C$_4$HN$_5$ in P2$_1$/c / r²SCAN+D4 / lowest zone-centre optical mode frequency 45 cm-1 / highest Γ-point phonon frequency including LO–TO splitting 3446 cm-1
cubic double perovskite Ba$_2$CaMoO$_6$ / HSE06 hybrid DFT / calculated E$_g$ (direct) 3.51 eV
Ag$_3$TiTe$_4$ in P$\bar{4}$3m / r²SCAN+rVV10 / volume per atom 32.0 Å^3/atom
Sr$_2$AuSb in Fm$\bar{3}$m / r²SCAN+rVV10 / G 26 GPa / Young's modulus 64 GPa
CeRh$_2$B$_2$C in I4/mmm / r2SCAN meta-GGA / G 63 GPa / Young's modulus 173 GPa
Ta$_5$NiRu$_6$ in Immm, (112) surface plane, spin-unpolarized / r2SCAN meta-GGA / E$_{vac}$ − E$_F$ 4.36 eV
RuIn2 in P4/mmm / r2SCAN meta-GGA / mass per unit volume 8.69 g/cm3 / energy above the convex hull of competing phases 50 meV per atom / E$_{coh}$ per atom 3.86 eV per atom / DOS(E$_F$) 0.42 per eV per atom
LiBaN in Pnma / r2SCAN meta-GGA / bulk modulus B 44 GPa
Ta$_3$Nb$_2$B$_6$ in Cmmm, (081) surface plane / r2SCAN meta-GGA / surface energy per unit area 3.19 J m-2
Ta$_8$CN$_7$ in Fm$\bar{3}$m / r2SCAN meta-GGA / bulk modulus B 343 GPa
SnSb$_2$Te$_3$ in P3m1 / r²SCAN+rVV10 / mass per unit volume 6.42 g/cm3 / energy above the convex hull of competing phases 5 meV per atom / E$_{coh}$ per atom 2.92 eV per atom / DOS(E$_F$) 0.02 per eV per atom
Pr$_5$Co$_{19}$B$_6$ in P6/mmm, (10$\bar{1}$1) surface plane / r2SCAN meta-GGA / surface energy per unit area 1.97 J m-2
Ba$_2$ZnTeO$_6$ in Fm$\bar{3}$m / diffusion Monte Carlo on cohesion (with LDA's fixed nodes, against r²SCAN) / ΔE$_{coh}$ (DMC − DFT) -0.33 eV per atom
Ti$_6$PdIn in Pm$\bar{3}$ / the RPA on formation and cohesion (on r²SCAN's orbitals) (remark: from hcp Ti and fcc In) / formation energy E$_f$ at the RPA level -0.20 eV per atom
Sb2OSe2 in C2/m / vdW-DF3-opt2 / formation energy per atom -0.63 eV per atom
PtCrO4 in Cmmm / r2SCAN meta-GGA / mass per unit volume 8.46 g/cm3 / energy above the convex hull of competing phases 6 meV per atom / E$_{coh}$ per atom 4.82 eV per atom
YMoO$_3$ in Pnma, gap: HSE06, wavelength: 589, thickness: 500 / r²SCAN+U / calculated Kane energy at the minimum direct band gap 0.16 eV
rock salt yttrium(III) nitride / r2SCAN meta-GGA / mass per unit volume 5.83 g/cm3 / energy above the convex hull of competing phases -334 meV per atom / E$_{coh}$ per atom 6.41 eV per atom [observed: density 5.9 g/cm³, cohesive energy 1197 kJ/mol (heats of formation)]
Sc$_5$ZrCu$_4$ in P4mm / r2SCAN meta-GGA / mass per unit volume 5.13 g/cm3 / energy above the convex hull of competing phases 41 meV per atom / E$_{coh}$ per atom 4.32 eV per atom / DOS(E$_F$) 0.70 per eV per atom
Nb$_4$O$_5$ in P4$_2$/nmc / r2SCAN meta-GGA / largest atom-resolved magnetic moment 0.17 μ_B / magnetization 0.00 T / energy by which FM order is favored over the best competing order -13 meV per magnetic atom
AgCd2InS4 in Pmn21, (100) surface / r²SCAN+rVV10 / surface energy per unit area 0.55 J m-2
LaTh$_3$Bi$_4$ in Cmmm / r2SCAN meta-GGA / calculated bandgap energy 0.00 eV
Sc$_3$PtAl$_3$Si$_2$ in P$\bar{6}$2m / r2SCAN meta-GGA / mass per unit volume 5.04 g/cm3 / energy above the convex hull of competing phases -41 meV per atom / E$_{coh}$ per atom 5.14 eV per atom / DOS(E$_F$) 0.41 per eV per atom
BaSe$_2$S in P$\bar{4}$2$_1$m / r²SCAN+rVV10 / magnetic moment 0.00 μB/atom